SevenNet-l3i5 (machine-learned potential) run on La2Mn2O7 (Fd-3m) finished: modulus of rigidity (Hill average) = 71.01 GPa, E_Hill = 186.8 GPa, second-order elastic constant C11 = 251.4 GPa, second-order elastic constant C12 = 127.5 GPa, second-order elastic constant C44 = 77.79 GPa, ν_VRH = 0.316
PET-OMat-S (machine-learned potential) run on In4PNSb2 (Pmm2) finished: modulus of rigidity (Hill average) = 19.50 GPa, E_Hill = 52.00 GPa, ν_VRH = 0.333, empirically estimated Vickers hardness = 2.945 GPa, polycrystalline P-wave velocity = 3.734 km s⁻¹, S-wave velocity of the polycrystalline material = 1.868 km s⁻¹
SevenNet-l3i5+D3(BJ) (machine-learned potential) run on MgNiTi2O6 (R3) finished: modulus of rigidity (Hill average) = 73.10 GPa, E_Hill = 192.1 GPa, second-order elastic constant C11 = 300.6 GPa, second-order elastic constant C12 = 154.8 GPa, second-order elastic constant C13 = 106.1 GPa, second-order elastic constant C33 = 239.2 GPa
PET-OMat-S (machine-learned potential) run on NbMo (Pm-3m) finished: modulus of rigidity (Hill average) = 55.77 GPa, E_Hill = 153.8 GPa, energy relative to the P2/m phase = -42.46 meV atom⁻¹, ν_VRH = 0.379, polycrystalline P-wave velocity = 5.551 km s⁻¹, S-wave velocity of the polycrystalline material = 2.454 km s⁻¹